DFT results

1. AgI2Tl(101) (space group I4/mcm), thickness t = 11.1 Å: PET-MAD-S 1.6 (machine-learned potential) surface energy 0.1 J/m2
2. SrCaNCl (space group R3m), (11-20) surface, 11.2 Å film: SCAN+rVV10 (remark: doubtful: it includes the strain energy of another functional's geometry) surface energy 1.0 J/m2
3. CuFePd3(110) (space group Cmcm), thickness t = 7.6 Å: HSE06 (remark: doubtful: it includes the strain energy of another functional's geometry) surface energy 1.7 J/m2
4. SeSnTe(110) (space group Pnma), thickness t = 7.8 Å: HSE06 (remark: doubtful: it includes the strain energy of another functional's geometry) surface energy 0.2 J/m2
5. Ca2Ni(100) (space group Cmcm), thickness t = 8.3 Å: r2SCAN surface energy 0.7 J/m2
6. CaGe2PtSi(100) (space group I4mm), thickness t = 13.1 Å: r²SCAN+SOC (remark: doubtful: it includes the strain energy of another functional's geometry) surface energy 0.8 J/m2
7. Fe2InNb(110) (space group Fm-3m), thickness t = 8.6 Å: MS-PBEl (remark: doubtful: it includes the strain energy of another functional's geometry) surface energy 2.0 J/m2
8. C4OTi5(001) (space group Immm), thickness t = 22.8 Å: MS-PBEl (remark: doubtful: it includes the strain energy of another functional's geometry) surface energy 3.5 J/m2
9. Ca4GeS5 (space group I4), (100) surface, 4.4 Å film: r2SCAN surface energy 0.6 J/m2
10. Pd3Sc2Sn2(11-20) (space group R3m), thickness t = 11.3 Å: r2SCAN surface energy 1.3 J/m2
11. NiP3Si2(100) (space group Imm2), thickness t = 5.2 Å: WC surface energy 1.1 J/m2
12. GeNb(001) (space group P2_13), thickness t = 10.2 Å: PBEsol surface energy 1.9 J/m2
13. Co2MgNb(110) (space group Fm-3m), thickness t = 4.2 Å: HISS (remark: doubtful: it includes the strain energy of another functional's geometry) surface energy 1.8 J/m2
14. CdHg2S2Se(010) (space group Cmc2_1), thickness t = 7.3 Å: PET-MAD-S 1.6 (machine-learned potential) surface energy 0.2 J/m2
15. Pd5Sn(100) (space group Cmmm), thickness t = 8.0 Å: r²SCAN+SOC (remark: doubtful: it includes the strain energy of another functional's geometry) surface energy 1.5 J/m2
16. CO5Sc5(100) (space group C2/m), thickness t = 9.4 Å: PBEsol surface energy 2.5 J/m2